First-principles data

Compound & Symmetry & System & Theory & Remark & Density of states within about 0.2 eV of the Fermi level [states/eV per atom] \\
\hline
ZrTa3Ga2(110) surface & Fmm2 & film thickness 4.5 Å & HSE06 & - & 0.565 \\
Rh2Pt(100) surface & Pnma & film thickness 8.1 Å & r2SCAN+SOC & - & 1.748 \\
ZrTe2 & C2/m & (100) surface, 9.5 Å film & PBEsol & - & 0.431 \\
Cu5In(100) surface & Cmmm & film thickness 7.6 Å & PBEsol & doubtful & 0.348 \\
BaSr8Ca4 & I4/m & (100) surface, 7.4 Å film & SOGGA & - & 1.387 \\
LaNi4In6(100) surface & I-42m & film thickness 10.0 Å & PBEsol & - & 0.759 \\
La3Bi7 & - & thin film exposing the (010) face, thickness ~13 Å, Sn replacing the outermost Bi atoms & r²SCAN & doubtful & 0.665 \\
LiCu2Si(110) surface & Fm-3m & film thickness 4.0 Å & HSE06 & doubtful & 0.206 \\
Nb2Ti3C5 & C2/m & (100) surface, 8.9 Å film & LDA & - & 0.363 \\
SrRhPdP2(100) surface & I-4m2 & film thickness 8.3 Å & r2SCAN+rVV10 & - & 0.445 \\
Hf3ZrS4Te4 & Pm & 2D sheet, 1L & mBEEF & - & 0.098 \\
LaYZn2In2(11-20) surface & P-3m1 & film thickness 7.0 Å & AM05 & - & 0.994 \\
BaSrCuGe(11-20) surface & R3m & film thickness 4.3 Å & PBEsol & - & 0.667 \\
BaPdZn2 & Cmcm & - & r²SCAN & - & 0.441 \\
ZnNbF6(11-20) surface & P312 & film thickness 10.0 Å & HSEsol & - & 0.552 \\
Rh3Ga(100) surface & Pmmn & film thickness 8.7 Å & HSE06 & - & 0.501 \\
BaCo2N2 & I4/mcm & (101) surface, 10.0 Å film & PBEsol & - & 0.486 \\
Y3N2(11-20) surface & R-3m & film thickness 3.5 Å & HSE03 & - & 0.763 \\
Cu4Al3(11-20) surface & R3m & film thickness 4.1 Å & HSE06 & doubtful & 0.275 \\
Nb2Ru6B(111) surface & Fm-3m & film thickness 18.2 Å & HSE06 & - & 0.404 \\
La2Pt6Zn & P-3m1 & (0001) surface, 6.1 Å film & BEEF-vdW & - & 0.325 \\
CuAl2-type Ta2Ni & I4/mcm & - & r²SCAN & - & 0.873 \\
Ca2PdAu & Fm-3m & (110) surface, 5.0 Å film & HSE06 & doubtful & 0.410 \\
ScTi3In3(0001) surface & P6_3/m & film thickness 7.0 Å & r2SCAN+SOC & - & 1.425 \\